compound  symmetry  method  result
thallium copper manganese selenide (TlCuMnSe2)  I-4m2  r2SCAN meta-GGA  energy above hull (E_hull) 0.0 meV per atom; cohesive energy per atom 3.45 eV atom⁻¹; calculated density 6.98 g/cm^3; ΔE_f with SOC -0.569 eV atom⁻¹
BaWN3  P1  HSE06 hybrid DFT  calculated minimum direct band gap 2.47 eV; calculated fundamental gap including spin–orbit effects 2.19 eV; calculated smallest same-k valence-to-conduction gap with SOC 2.33 eV
ThPd6Hg  P4/mmm  r2SCAN meta-GGA  position of the reflectivity dip 690 nm; reflectance R(λ_dip) 43 %
Co13Ni3  Amm2  r2SCAN meta-GGA  magnetisation μ_0M 1.74 T; spin polarization at the Fermi level -65 %